DFT (r2SCAN) gives the calcium platinum tin germanide Ca3PtSn3Ge2 [P-62m, hexagonal] (remark: metallic, and in good metals electrons carry most of the heat) a ratio of bulk to shear moduli (K/G) of 3.81, a longitudinal sound velocity vL of 3.64 km/s, a shear wave velocity of 1.61 km/s, a Debye sound velocity vD of 1.81 km/s, a Debye temp. of 188 K and a κL,min of 0.46 W/m·K.
r²SCAN+rVV10 gives the potassium iron uranium selenide KFeUSe3 [Cmcm, orthorhombic] a theoretical insulating-spin bandgap of 2.43 eV.